Calculated properties

## SrCuTeO6 (space group P312), neutral Li interstitial, 27-atom cell, from the pure elements
DFT-r2SCAN results
defect formation enthalpy ΔHf: -4.13 eV

## Ga2Cu3Y (space group P63/mmc), point defect V_Cu^{0} (7-fold site), supercell size: 36 atoms, reference: pure elements
DFT-r2SCAN results
defect formation enthalpy ΔHf: 0.69 eV

## Nb3Co (space group Pm-3n), neutral Nb-on-Co antisite, 32-atom cell, Nb-rich
PET-MAD-S 1.6 (machine-learned potential) results
defect formation enthalpy ΔHf: 0.36 eV

## Pd4Ti3 (space group R-3), point defect Ti_Pd^{0} (14-fold site), Pd-rich case, periodic cell with 28 atoms
r2SCAN+SOC results
defect formation enthalpy ΔHf: 2.36 eV